Computed values

Calculations on CaAs<sub>4</sub> (space group P2<sub>1</sub>/c) with vdW-DF3-opt1 yield a CBM effective mass of 0.48 m0. With r²SCAN+D3(BJ), we obtain for C5H5Cl3Ti (space group P21/m) (at 1.5 GPa) (remark: doubtful: the cell may not be fully relaxed) a CBM effective mass of 4.12 m0. With HISS, we obtain for Ba<sub>2</sub>VO<sub>3</sub> (space group C2/m) a CBM effective mass of 0.70 m0. With PBEsol, we obtain for Mg<sub>4</sub>Zn<sub>3</sub>O<sub>7</sub> (space group R3m) (-3% biaxial strain parallel to (11-20)) a CBM effective mass of 0.34 m0.